Calculated properties

thermal ALD of RuAl on Al/Ru-terminated RuAl(110) from Ru(acac)2(CO)2, then AlH(CH3)2, doses: 10 Pa for 2 s then 100 Pa for 10 s, with 5 s purges, acac: acetylacetonate / a mean-field microkinetic model on optB88-vdW//rev-vdW-DF2 (worse than guessing on published processes) (remark: this model missed its lab check; the model has no sink for the precursor's carbon, so any that stays limits growth; the cycles deposit an excess of the co-reactant's metal, with solid C favoured; the co-reactant alone keeps depositing its own metal; not yet steady) / net Al gain per ALD cycle at a substrate temperature of 200 °C 7.8 atoms/nm² / net Ru gain per ALD cycle at a substrate temperature of 200 °C 0.00 atoms/nm²